Relaxed structures from a DFT study of an O vacancy near the interface of SiO2 on Si0.75Ge0.25(001) strained to Si

They can include metastable forms and reference structures, such as a clean host or a free molecule. Learned potentials proposed many of the starting structures, and made any amorphous part.

A reaction's end (Ge20H9NO68Si113), relaxed in r2SCAN:
211
Lattice="10.8886 0 0 0 10.8886 0 0.5327 0.1803 30.2467" pbc="T T T"
O 2.826 8.215 0.15
O 8.339 2.724 0.247
Si 4.432 4.124 0.638
Si 1.671 7.117 0.596
Si 3.948 9.336 0.632
Si 1.308 1.302 0.712
Si 7.267 1.577 0.769
Si 9.452 3.796 0.834
Si 7.472 7.398 0.76
Si 9.167 9.121 0.75
Si 2.831 5.427 1.839
Si 5.597 8.222 1.942
Si 2.844 0.06 1.976
Si 8.336 5.544 1.969
Si 0.115 8.218 1.972
Si 5.703 2.783 2.062
Si 8.311 10.865 2.099
Si 0.059 2.624 2.174
Si 4.23 1.423 3.333
Si 1.516 4.088 3.316
Si 4.217 6.793 3.257
Si 1.484 9.576 3.346
Si 7.015 4.172 3.402
Si 9.714 6.825 3.381
Si 6.866 9.57 3.41
Si 9.626 1.299 3.523
Si 2.89 2.782 4.717
Ge 5.545 5.467 4.746
Si 2.884 8.193 4.652
Si 8.31 8.208 4.716
Ge 5.524 0.042 4.794
Si 8.325 2.778 4.784
Ge 0.156 5.43 4.761
Ge 0.137 10.842 4.845
Ge 1.548 6.861 6.13
Ge 6.953 6.862 6.149
Si 4.164 9.522 6.142
Ge 1.529 1.418 6.154
Ge 6.942 1.435 6.18
Si 4.203 4.103 6.166
Si 9.674 4.082 6.183
Si 9.62 9.502 6.197
Si 2.88 5.479 7.545
Si 8.313 5.452 7.525
Si 5.55 8.217 7.53
Si 11.014 8.177 7.537
Si 2.854 10.896 7.535
Si 0.136 2.75 7.562
Si 5.562 2.78 7.56
Si 8.302 10.914 7.553
Si 4.19 1.406 8.877
Si 9.646 1.399 8.926
Si 1.52 4.103 8.891
Si 6.964 4.109 8.913
Si 9.658 6.814 8.886
Si 4.213 6.86 8.923
Si 1.487 9.54 8.896
Si 6.917 9.562 8.894
Si 8.294 8.188 10.215
Si 2.891 2.782 10.266
Si 8.316 2.776 10.316
Ge 11.007 5.425 10.279
Ge 5.581 5.463 10.301
Si 2.855 8.229 10.293
Ge 5.522 10.929 10.277
Ge 11.005 10.89 10.302
Si 9.592 9.499 11.636
Ge 1.538 1.426 11.672
Ge 6.882 1.445 11.702
Si 4.221 4.1 11.709
Si 9.676 4.095 11.741
Ge 1.517 6.808 11.682
Ge 6.982 6.862 11.702
Si 4.165 9.598 11.711
Si 10.931 8.128 12.993
Si 5.547 8.238 13.015
Si 8.217 10.851 12.973
Si 2.861 0.098 13.135
Si 11.075 2.753 13.092
Si 2.916 5.463 13.094
Si 8.336 5.469 13.113
Si 5.54 2.812 13.174
Si 9.591 1.321 14.239
Si 1.39 9.514 14.254
Si 4.269 6.896 14.416
Si 6.876 9.551 14.412
Si 1.618 4.075 14.482
Si 6.965 4.174 14.513
Si 9.657 6.835 14.511
Si 4.187 1.48 14.608
Si 2.787 8.281 15.62
Si 10.833 10.752 15.567
Si 8.356 2.68 15.685
Ge 11.111 5.442 15.83
Si 8.246 8.245 15.798
Ge 5.67 5.64 15.918
Ge 5.582 10.931 15.891
Si 3.09 3.018 16.11
O 1.01 0.872 16.3
Si 10.044 3.652 16.977
Si 1.838 6.72 17.036
Si 7.253 1.216 17.142
Si 3.946 9.651 17.088
Si 9.355 9.792 17.105
Si 0.721 1.983 17.432
O 3.217 5.957 17.44
Ge 6.899 7.17 17.433
O 2.24 2.554 17.499
Si 4.234 4.566 17.478
O 8.333 10.97 17.675
H 3.045 10.593 17.81
H 9.588 3.99 18.341
O 6.648 2.11 18.38
O 1.089 7.239 18.401
O 9.959 8.996 18.419
Si 5.321 8.529 18.568
O 11.116 1.216 18.773
Si 6.077 3.575 18.871
H 2.156 4.542 18.956
O 7.4 4.536 19.14
O 9.559 6.419 19.127
Si 10.6 7.677 19.123
N 3.123 4.312 19.153
Si 7.959 6.068 19.328
O 5.962 9.785 19.445
H 3.138 3.385 19.553
O 4.738 7.485 19.726
H 3.437 4.966 19.863
Si 10.848 1.191 20.357
O 5.406 3.305 20.35
O 11.022 8.092 20.633
O 9.263 1.103 20.721
O 4.713 0.807 20.901
O 7.747 6.402 20.928
Si 5.629 10.369 20.918
O 0.661 10.738 20.95
O 0.595 2.55 20.953
Si 4.531 7.651 21.33
Si 4.686 2.334 21.423
O 3.131 2.74 21.548
Si 10.921 9.385 21.594
O 7.009 10.78 21.63
O 1.577 4.875 21.687
O 3.021 7.16 21.659
O 4.815 9.203 21.718
Si 8.566 0.168 21.861
Si 1.645 3.253 21.949
O 9.344 9.639 21.88
O 5.522 6.706 22.182
Si 7.035 6.166 22.368
Si 2.33 6.014 22.57
O 7.037 4.599 22.809
O 5.416 2.504 22.85
O 0.811 9.113 22.975
O 8.757 0.898 23.28
O 3.498 5.205 23.337
O 1.224 2.845 23.444
O 7.71 7.006 23.58
O 1.37 6.662 23.682
Si 6.298 3.511 23.764
H 1.712 3.204 24.193
Si 0.683 8.043 24.175
O 10.039 7.724 24.475
O 7.304 2.597 24.633
Si 8.132 1.209 24.727
O 5.37 4.297 24.833
Si 3.968 5.085 24.871
Si 8.588 7.233 24.923
O 7.189 10.842 25.177
O 4.126 6.547 25.53
O 1.375 8.623 25.493
O 2.787 4.206 25.56
O 9.373 1.434 25.737
O 8.706 5.826 25.735
O 7.983 8.396 25.885
O 5.46 8.837 25.943
H 2.862 10.584 26.082
Si 6.9 9.574 26.157
O 0.794 2.715 26.401
Si 4.576 7.652 26.633
Si 2.165 9.427 26.654
Si 10.188 2.246 26.866
Si 2.072 3.584 26.872
O 9.373 3.617 27.19
Si 8.988 5.198 27.205
O 3.261 8.368 27.255
O 3.148 2.625 27.591
O 5.316 4.17 27.641
O 6.944 10.179 27.666
O 1.671 4.805 27.838
O 5.437 6.846 27.753
O 1.114 9.957 27.768
O 10.216 6.039 27.879
O 5.412 1.463 27.958
O 10.382 1.203 28.097
O 7.635 5.367 28.067
Si 4.608 2.833 28.251
Si 6.051 5.458 28.331
Si 6.176 0.246 28.725
Si 0.595 5.559 28.781
Si 11.058 10.782 28.794
O 9.948 9.773 29.418
O 1.38 6.77 29.507
O 5.107 10.224 29.534
H 7.724 7.346 29.57
O 7.24 0.948 29.709
O 4.466 3.126 29.837
O 10.909 4.489 29.836
O 5.787 5.381 29.933
H 2.371 2.451 29.995
O 1.018 0.366 30.08

A reaction's end (Ge20H9NO68Si113), relaxed in r2SCAN:
211
Lattice="10.8886 0 0 0 10.8886 0 0.5327 0.1803 30.2467" pbc="T T T"
O 8.338 2.719 0.245
O 2.823 8.205 0.152
Si 4.411 4.124 0.639
Si 1.667 7.108 0.594
Si 3.941 9.329 0.629
Si 1.292 1.288 0.709
Si 7.461 7.388 0.748
Si 9.152 9.116 0.734
Si 7.257 1.581 0.764
Si 9.457 3.786 0.83
Si 2.818 5.421 1.846
Si 5.588 8.209 1.935
Si 2.832 0.047 1.971
Si 8.33 5.533 1.955
Si 0.101 8.211 1.958
Si 5.689 2.779 2.056
Si 8.296 10.857 2.089
Si 0.051 2.61 2.177
Si 4.22 1.41 3.323
Si 1.505 4.075 3.315
Si 4.21 6.783 3.255
Si 1.473 9.56 3.338
Si 7.008 4.162 3.392
Si 9.704 6.813 3.368
Si 6.857 9.556 3.402
Si 9.615 1.282 3.517
Si 2.872 8.177 4.647
Si 2.878 2.764 4.708
Ge 5.537 5.452 4.739
Si 8.299 8.19 4.704
Si 8.312 2.761 4.775
Ge 0.14 5.415 4.753
Ge 0.125 10.823 4.837
Ge 5.51 10.913 4.784
Ge 1.52 1.399 6.147
Ge 1.534 6.84 6.121
Ge 6.946 6.844 6.142
Si 4.153 9.504 6.135
Ge 6.929 1.414 6.169
Si 4.192 4.083 6.152
Si 9.662 4.064 6.174
Si 9.61 9.479 6.186
Si 5.544 2.757 7.545
Si 8.301 5.43 7.519
Si 2.864 5.451 7.531
Si 5.54 8.195 7.522
Si 11.002 8.154 7.527
Si 2.842 10.874 7.528
Si 8.29 10.888 7.538
Si 11.012 2.728 7.552
Si 4.18 1.382 8.87
Si 9.633 1.37 8.91
Si 1.508 4.076 8.885
Si 6.944 4.081 8.897
Si 4.197 6.831 8.902
Si 9.649 6.791 8.879
Si 1.473 9.515 8.885
Si 6.911 9.537 8.886
Si 8.286 8.162 10.211
Si 2.872 2.744 10.262
Si 8.291 2.739 10.29
Ge 5.558 5.434 10.282
Ge 10.997 5.401 10.271
Si 2.844 8.198 10.273
Ge 5.52 10.907 10.266
Ge 10.986 10.859 10.291
Si 9.583 9.473 11.639
Ge 1.516 1.384 11.669
Ge 6.885 1.406 11.706
Si 4.207 4.064 11.693
Si 9.645 4.058 11.701
Ge 1.508 6.79 11.675
Ge 6.961 6.828 11.68
Si 4.162 9.564 11.68
Si 10.921 8.103 12.997
Si 5.551 8.225 12.996
Si 8.216 10.814 12.997
Si 11.014 2.709 13.057
Si 2.906 5.429 13.075
Si 8.305 5.42 13.077
Si 2.849 10.919 13.109
Si 5.527 2.777 13.16
Si 9.573 1.292 14.277
Si 1.402 9.462 14.277
Si 1.53 4.058 14.408
Si 4.271 6.877 14.383
Si 6.873 9.506 14.437
Si 6.968 4.118 14.507
Si 9.612 6.792 14.468
Si 4.182 1.402 14.558
Si 2.786 8.193 15.641
Si 10.889 10.755 15.583
Si 8.322 2.632 15.75
Ge 11.028 5.406 15.794
Si 8.268 8.192 15.816
Si 2.997 2.944 15.934
Ge 5.791 5.72 15.878
Ge 5.565 10.889 15.907
O 1.062 0.907 16.288
Si 10.043 3.614 16.994
Si 4.107 4.655 17.011
Si 1.721 6.656 17.026
Si 3.954 9.57 17.093
Si 9.427 9.735 17.098
Si 7.263 1.11 17.197
Si 0.792 2.007 17.449
O 2.31 2.622 17.459
H 6.753 3.872 17.489
O 2.925 5.672 17.525
Ge 6.992 7.121 17.551
O 8.363 10.863 17.637
H 3.039 10.489 17.831
H 9.611 4.005 18.348
O 1.11 7.3 18.386
O 9.981 8.994 18.455
O 6.744 1.834 18.559
N 4.692 4.149 18.642
Si 5.357 8.514 18.599
O 11.216 1.188 18.764
Si 6.488 3.446 18.93
H 3.995 3.544 19.085
H 4.64 5.001 19.212
Si 10.671 7.722 19.192
O 9.668 6.446 19.258
O 5.942 9.817 19.427
O 7.683 4.492 19.486
Si 8.1 6.045 19.502
O 4.762 7.485 19.758
Si 10.981 1.247 20.36
O 5.949 3.107 20.492
O 9.398 1.203 20.74
O 11.14 8.18 20.668
O 0.774 2.616 20.848
Si 5.685 10.41 20.919
O 4.713 0.804 21.002
O 7.822 6.534 21.046
O 0.778 10.808 21
O 3.376 3.022 21.113
Si 4.85 2.379 21.38
Si 4.582 7.679 21.37
O 7.101 10.858 21.525
O 1.666 4.966 21.6
Si 11.009 9.468 21.636
Si 1.904 3.349 21.733
O 3.055 7.292 21.734
Si 8.642 0.258 21.832
O 4.964 9.207 21.752
O 9.426 9.732 21.872
O 5.529 6.67 22.192
Si 7.052 6.193 22.438
Si 2.353 6.084 22.55
O 5.288 2.599 22.928
O 7.072 4.622 22.863
O 0.842 9.178 23.044
O 1.709 2.777 23.227
O 8.748 0.968 23.271
O 3.497 5.269 23.35
O 1.328 6.678 23.639
O 7.652 7.05 23.674
Si 6.268 3.555 23.794
H 2.138 3.198 23.98
Si 0.677 8.052 24.189
O 10.022 7.759 24.466
Si 8.106 1.232 24.72
O 7.247 2.601 24.656
O 5.389 4.398 24.868
Si 3.961 5.137 24.882
Si 8.59 7.267 24.971
O 7.192 10.837 25.154
O 2.8 4.207 25.54
O 1.368 8.556 25.543
O 4.068 6.591 25.565
O 9.339 1.452 25.743
O 8.731 5.853 25.767
O 5.476 8.84 25.943
O 8.012 8.425 25.954
H 2.801 10.588 26.03
Si 6.905 9.593 26.162
O 0.772 2.714 26.357
Si 4.571 7.684 26.652
Si 2.15 9.432 26.655
Si 2.045 3.59 26.829
Si 10.176 2.257 26.858
O 9.378 3.631 27.208
Si 8.975 5.207 27.232
O 3.283 8.434 27.288
O 3.104 2.639 27.59
O 5.271 4.184 27.65
O 6.928 10.22 27.66
O 1.622 4.816 27.783
O 5.426 6.861 27.766
O 1.104 9.968 27.771
O 10.176 6.053 27.947
O 5.367 1.476 27.968
O 10.38 1.216 28.092
O 7.605 5.352 28.068
Si 4.561 2.846 28.253
Si 6.023 5.463 28.334
Si 6.149 0.267 28.724
Si 0.588 5.55 28.781
Si 11.039 10.788 28.79
O 9.923 9.776 29.404
O 1.394 6.751 29.503
O 5.099 10.226 29.539
H 7.707 7.337 29.56
O 7.216 0.97 29.704
O 4.425 3.136 29.842
O 10.941 4.465 29.846
O 5.765 5.384 29.94
H 2.35 2.429 29.984
O 0.983 0.356 30.094

A reaction's end (Ge20H9NO68Si113), relaxed in r2SCAN:
211
Lattice="10.8886 0 0 0 10.8886 0 0.5327 0.1803 30.2467" pbc="T T T"
O 2.829 8.2 0.149
O 8.343 2.712 0.242
Si 4.415 4.124 0.641
Si 1.671 7.106 0.597
Si 3.949 9.323 0.629
Si 1.302 1.279 0.708
Si 9.16 9.11 0.748
Si 7.262 1.572 0.759
Si 9.461 3.78 0.83
Si 7.471 7.382 0.758
Si 2.824 5.419 1.849
Si 5.597 8.206 1.938
Si 2.842 0.041 1.974
Si 8.341 5.527 1.964
Si 0.112 8.209 1.968
Si 5.699 2.777 2.053
Si 8.303 10.855 2.092
Si 0.062 2.605 2.172
Si 4.232 1.407 3.325
Si 1.515 4.069 3.317
Si 4.221 6.778 3.258
Si 1.487 9.556 3.347
Si 7.019 4.155 3.396
Si 9.717 6.808 3.376
Si 6.867 9.553 3.406
Si 9.627 1.279 3.517
Si 2.893 2.762 4.711
Ge 5.551 5.449 4.743
Si 2.888 8.173 4.655
Si 8.312 8.19 4.709
Si 8.329 2.758 4.778
Ge 0.157 5.411 4.759
Ge 0.138 10.824 4.842
Ge 5.525 10.913 4.788
Ge 1.555 6.831 6.13
Ge 6.961 6.843 6.146
Si 4.172 9.502 6.14
Ge 1.535 1.398 6.152
Ge 6.95 1.41 6.173
Si 4.21 4.078 6.157
Si 9.679 4.06 6.179
Si 9.626 9.478 6.192
Si 5.569 2.755 7.55
Si 2.889 5.445 7.543
Si 8.32 5.43 7.52
Si 0.133 8.152 7.529
Si 5.56 8.196 7.532
Si 2.861 10.873 7.531
Si 8.309 10.888 7.549
Si 0.143 2.728 7.561
Si 4.205 1.377 8.869
Si 9.655 1.372 8.921
Si 1.533 4.068 8.9
Si 6.969 4.084 8.901
Si 4.222 6.83 8.915
Si 9.671 6.788 8.88
Si 1.495 9.511 8.886
Si 6.933 9.537 8.9
Si 8.316 8.159 10.218
Si 2.906 2.733 10.27
Si 8.32 2.752 10.299
Ge 5.592 5.436 10.294
Ge 11.025 5.407 10.277
Si 2.861 8.196 10.28
Ge 5.534 10.905 10.278
Ge 11.013 10.856 10.293
Si 9.618 9.467 11.645
Ge 1.562 1.356 11.675
Ge 6.898 1.426 11.7
Si 4.23 4.072 11.697
Si 9.685 4.067 11.715
Ge 1.525 6.796 11.692
Ge 7 6.829 11.697
Si 4.175 9.554 11.693
Si 11.084 2.713 13.04
Si 10.953 8.112 13.036
Si 5.564 8.212 13.002
Si 8.235 10.822 12.961
Si 2.924 5.431 13.083
Si 8.368 5.446 13.105
Si 5.545 2.793 13.167
Si 2.864 10.883 13.151
Si 9.643 1.274 14.202
Si 1.589 4.042 14.43
Si 4.287 6.864 14.402
Si 1.437 9.412 14.376
Si 6.89 9.525 14.398
Si 7.007 4.145 14.493
Si 9.67 6.812 14.538
Si 4.191 1.409 14.552
Si 8.413 2.639 15.625
Si 10.885 10.762 15.6
Ge 11.127 5.398 15.841
Si 2.84 8.125 15.762
Si 8.262 8.256 15.811
Ge 5.781 5.713 15.878
Ge 5.609 10.92 15.863
Si 3.058 2.947 15.976
O 1.031 0.934 16.305
Si 10.029 3.636 16.978
Si 7.267 1.251 17.093
Si 3.96 9.682 17.084
Si 9.372 9.818 17.112
Si 4.355 4.433 17.175
Si 1.897 6.485 17.176
Si 0.771 2.045 17.455
O 2.286 2.647 17.461
Ge 6.882 7.27 17.502
O 3.126 5.511 17.705
H 3.004 10.637 17.707
O 8.327 10.984 17.678
O 6.618 2.284 18.146
H 9.484 3.991 18.304
O 10.001 8.963 18.378
O 1.104 7.131 18.459
Si 5.327 8.713 18.651
O 11.182 1.252 18.784
Si 5.914 3.623 18.912
O 7.268 4.593 19.121
O 9.53 6.407 19.125
Si 10.603 7.64 19.123
Si 7.925 6.071 19.339
H 4.505 5.935 19.544
O 5.939 9.951 19.56
O 4.684 7.73 19.824
N 4.663 5.014 19.941
H 3.757 4.56 19.995
O 5.623 2.793 20.305
Si 10.852 1.26 20.359
O 10.987 8.12 20.625
O 9.26 1.201 20.705
O 0.561 2.633 20.949
H 4.985 5.137 20.895
O 7.753 6.401 20.948
O 0.617 10.785 20.962
Si 5.609 10.445 21.073
O 4.456 0.671 21.194
O 3.142 2.926 21.246
Si 4.604 2.263 21.408
Si 4.565 7.743 21.452
O 1.589 4.997 21.618
Si 10.844 9.428 21.564
O 6.97 0.151 21.681
Si 8.558 0.276 21.844
Si 1.691 3.367 21.824
O 3.044 7.308 21.779
O 9.252 9.699 21.779
O 5.025 9.203 21.945
O 5.529 6.678 22.195
Si 7.052 6.151 22.387
Si 2.312 6.096 22.569
O 6.999 4.572 22.778
O 5.201 2.604 22.876
O 0.689 9.157 22.97
O 8.832 0.914 23.298
O 1.431 2.904 23.343
O 3.458 5.251 23.339
O 7.728 6.974 23.602
Si 6.216 3.514 23.742
O 1.313 6.707 23.67
H 1.925 3.296 24.071
Si 0.642 8.091 24.174
O 7.213 2.549 24.562
O 10.019 7.762 24.557
Si 8.109 1.207 24.706
O 5.367 4.365 24.834
Si 3.943 5.115 24.869
Si 8.575 7.226 24.962
O 7.19 10.812 25.134
O 1.397 8.691 25.449
O 2.779 4.2 25.542
O 4.073 6.572 25.54
O 9.299 1.474 25.765
O 8.707 5.816 25.76
O 7.926 8.369 25.914
O 5.419 8.856 25.942
Si 6.869 9.577 26.146
H 2.866 10.632 26.127
O 0.756 2.715 26.386
Si 4.54 7.672 26.64
Si 2.154 9.463 26.651
Si 2.037 3.587 26.845
Si 10.156 2.257 26.88
O 9.36 3.63 27.238
Si 8.965 5.205 27.24
O 3.23 8.391 27.266
O 3.107 2.639 27.591
O 5.276 4.181 27.642
O 6.918 10.209 27.641
O 1.627 4.824 27.791
O 5.403 6.859 27.754
O 1.078 9.961 27.754
O 10.177 6.055 27.933
O 5.372 1.472 27.964
O 10.36 1.206 28.101
O 7.597 5.374 28.073
Si 4.567 2.844 28.252
Si 6.012 5.469 28.331
Si 6.153 0.258 28.717
Si 0.583 5.556 28.783
Si 11.033 10.78 28.792
O 9.926 9.767 29.415
O 1.386 6.755 29.509
O 5.103 10.219 29.532
H 7.722 7.333 29.568
O 7.226 0.958 29.694
O 4.435 3.135 29.839
O 10.932 4.466 29.838
O 5.753 5.392 29.935
H 2.365 2.42 29.985
O 0.998 0.35 30.081

A reaction's end (Ge20H9NO68Si113), relaxed in r2SCAN:
211
Lattice="10.8886 0 0 0 10.8886 0 0.5327 0.1803 30.2467" pbc="T T T"
O 2.819 8.204 0.148
O 8.328 2.721 0.24
Si 4.414 4.118 0.648
Si 1.663 7.108 0.591
Si 3.939 9.326 0.623
Si 1.291 1.28 0.708
Si 7.455 7.385 0.742
Si 9.146 9.113 0.732
Si 7.253 1.58 0.765
Si 9.451 3.783 0.828
Si 2.812 5.418 1.839
Si 8.323 5.531 1.95
Si 5.581 8.205 1.928
Si 2.831 0.044 1.968
Si 0.094 8.209 1.954
Si 5.687 2.774 2.062
Si 8.289 10.854 2.086
Si 0.041 2.601 2.17
Si 4.2 6.78 3.248
Si 4.212 1.408 3.321
Si 1.492 4.072 3.302
Si 1.464 9.559 3.332
Si 7.001 4.164 3.39
Si 9.694 6.813 3.361
Si 6.844 9.556 3.394
Si 9.604 1.279 3.513
Si 2.86 8.174 4.638
Si 2.861 2.762 4.694
Ge 0.128 5.411 4.742
Ge 5.524 5.45 4.733
Si 8.285 8.189 4.694
Si 8.301 2.759 4.768
Ge 0.113 10.82 4.83
Ge 5.498 10.91 4.778
Ge 1.504 1.4 6.134
Si 4.169 4.08 6.137
Ge 1.52 6.837 6.11
Ge 6.93 6.846 6.131
Si 4.137 9.502 6.125
Ge 6.914 1.416 6.16
Si 9.648 4.063 6.163
Si 9.591 9.48 6.175
Si 10.993 2.725 7.538
Si 5.518 2.755 7.528
Si 2.846 5.446 7.52
Si 8.282 5.429 7.503
Si 5.522 8.194 7.511
Si 10.982 8.151 7.51
Si 2.821 10.873 7.513
Si 8.268 10.887 7.528
Si 4.161 1.374 8.855
Si 9.609 1.373 8.895
Si 1.486 4.07 8.872
Si 6.909 4.089 8.871
Si 4.177 6.831 8.887
Si 9.629 6.791 8.861
Si 1.448 9.516 8.865
Si 6.89 9.537 8.877
Si 2.853 2.737 10.241
Si 2.816 8.196 10.247
Si 8.269 8.162 10.196
Si 8.245 2.741 10.254
Ge 5.545 5.448 10.274
Ge 10.973 5.4 10.252
Ge 5.489 10.896 10.261
Ge 10.957 10.856 10.272
Ge 1.498 1.37 11.642
Si 9.561 9.467 11.629
Ge 6.86 1.402 11.685
Si 4.186 4.068 11.66
Si 9.577 4.076 11.654
Ge 1.483 6.795 11.651
Ge 6.942 6.852 11.683
Si 4.126 9.543 11.672
Si 10.947 2.708 12.956
Si 2.887 5.435 13.037
Si 10.897 8.095 12.99
Si 5.525 8.235 13.015
Si 8.176 10.796 12.979
Si 5.496 2.776 13.122
Si 8.285 5.449 13.083
Si 2.804 10.883 13.098
Si 9.573 1.269 14.205
Si 1.415 4.086 14.27
Si 1.378 9.413 14.305
Si 4.27 6.848 14.389
Si 4.131 1.403 14.491
Si 6.927 4.131 14.469
Si 9.585 6.83 14.5
Si 6.822 9.547 14.472
Si 8.345 2.655 15.617
Si 10.827 10.723 15.568
Si 2.848 2.957 15.708
Si 2.811 8.159 15.671
Ge 11.051 5.433 15.773
Ge 5.531 0.105 15.937
Ge 5.745 5.665 15.918
Si 8.206 8.224 15.862
O 1.025 0.816 16.301
Si 10.04 3.612 16.888
Si 4.025 4.477 16.898
Si 1.801 6.583 17.069
Si 3.962 9.597 17.094
Si 9.33 9.819 17.129
Si 7.258 1.304 17.164
O 2.227 2.664 17.268
Si 0.753 1.993 17.381
O 2.962 5.552 17.608
Ge 6.972 7.091 17.597
O 8.306 0.121 17.681
H 4.473 3.457 17.85
H 3.014 10.461 17.853
H 9.609 3.999 18.235
O 6.782 2.338 18.344
O 1.132 7.327 18.355
O 9.973 9.058 18.446
Si 5.346 8.561 18.634
O 0.339 1.244 18.756
H 5.415 5.534 18.933
O 9.712 6.5 19.246
Si 10.702 7.785 19.158
Si 6.63 3.514 19.481
O 8.012 4.385 19.501
N 5.451 4.736 19.544
Si 8.187 6.014 19.535
O 5.901 9.874 19.48
H 4.514 4.495 19.833
O 4.693 7.579 19.784
Si 11.051 1.277 20.358
O 11.175 8.232 20.636
O 9.472 1.255 20.779
O 0.912 2.613 20.837
O 6.239 2.676 20.801
Si 5.73 10.355 21.026
O 0.84 10.829 20.991
O 7.89 6.44 21.088
O 3.54 3.017 21.16
O 4.682 0.674 21.27
Si 4.62 7.641 21.407
O 7.174 10.849 21.513
Si 4.9 2.243 21.594
O 1.78 4.948 21.596
Si 11.068 9.495 21.637
Si 2.035 3.336 21.732
O 3.093 7.308 21.811
Si 8.698 0.3 21.855
O 5.125 9.11 21.868
O 9.497 9.784 21.913
O 5.551 6.574 22.165
Si 7.067 6.125 22.456
Si 2.397 6.072 22.584
O 7.081 4.556 22.901
O 0.896 9.157 23.038
O 5.242 2.57 23.143
O 1.824 2.751 23.22
O 8.738 1.029 23.287
O 3.531 5.267 23.405
O 1.319 6.641 23.637
O 7.642 7.008 23.686
Si 6.284 3.553 23.911
H 2.25 3.161 23.98
Si 0.686 8.03 24.178
O 10.018 7.762 24.428
Si 8.125 1.232 24.759
O 7.275 2.611 24.771
Si 3.984 5.151 24.938
O 5.444 4.468 24.95
Si 8.6 7.255 24.963
O 7.215 10.825 25.156
O 1.362 8.514 25.549
O 2.84 4.188 25.575
O 4.042 6.611 25.607
O 9.372 1.418 25.77
O 8.761 5.845 25.762
O 8.021 8.411 25.949
O 5.486 8.839 25.962
H 2.765 10.578 25.988
Si 6.921 9.583 26.169
O 0.783 2.711 26.366
Si 2.133 9.427 26.642
Si 4.568 7.701 26.683
Si 2.055 3.58 26.849
Si 10.191 2.253 26.877
O 9.381 3.625 27.209
Si 8.978 5.2 27.23
O 3.283 8.468 27.305
O 3.099 2.622 27.621
O 5.255 4.184 27.67
O 1.083 9.971 27.75
O 6.946 10.218 27.664
O 1.625 4.814 27.791
O 5.416 6.866 27.795
O 5.373 1.472 27.966
O 7.597 5.351 28.048
O 10.173 6.047 27.955
O 10.393 1.232 28.125
Si 4.561 2.836 28.269
Si 6.02 5.462 28.343
Si 6.154 0.262 28.723
Si 0.587 5.547 28.786
Si 11.042 10.784 28.794
O 9.92 9.777 29.404
O 1.39 6.754 29.5
O 5.102 10.219 29.531
H 7.703 7.335 29.553
O 7.215 0.967 29.706
O 4.433 3.119 29.859
O 10.943 4.462 29.851
H 2.34 2.427 29.984
O 5.779 5.372 29.951
O 1.005 0.328 30.093
